First-principles data

Si3H8* → SiH3SiH2* + SiH3* over NiSi(111) terminated by Ni and Si, cyclopentadienyl precoverage 1.9 nm⁻² (slab cell with a surface area of 1.54 nm²) was studied in rev-vdW-DF2, where its Si-Si distance in the transition state (breaking bond) equals 2.82 Å, its magnitude of the transition state's imaginary frequency (rigid slab) equals 92 cm-1, its net Bader charge on the adsorbate in the transition state equals -0.59 e and its zero-point correction to the forward barrier equals -0.08 eV.

Within rev-vdW-DF2, the reaction Si2H6* → 2 SiH3* on Si-terminated TaSi2(10-12) precovered with 15.7 F per nm² (slab cell with a surface area of 1.53 nm²) (remark: the layer has a lower arrangement that the search missed; the barrier may be too high, as the path starts above the reactants' lowest state; the surface itself rearranges; counts from the reactant's rearranged layer; the top may be too high, as its layer is in a higher form than the reactant's; the search may have missed a lower arrangement of the layer; may include a further rebuilding of the surface; a lower path, on which other bonds change too, may exist) is found to have a Si-Si distance in the transition state (breaking bond) of 2.66 Å, a magnitude of the transition state's imaginary frequency (rigid slab) of 149 cm-1, a net Bader charge on the adsorbate in the transition state of 0.46 e and a zero-point correction to the forward barrier of 0.03 eV.

Within rev-vdW-DF2, the reaction Si2Cl6* → 2 SiCl3* on Si-terminated IrSi(011) (axes b < a < c) precovered with 2.5 CH2CHCH2 per nm² (1.57 nm² cell) (remark: the barrier may be too high, as the path starts above the reactants' lowest state; the barrier may be too low, as DFT didn't follow the whole path) is found to have a Si-Si distance in the transition state (breaking bond) of 3.51 Å, a magnitude of the transition state's imaginary frequency (rigid slab) of 34 cm-1, a net Bader charge on the adsorbate in the transition state of -1.16 e and a zero-point correction to the forward barrier of -0.10 eV.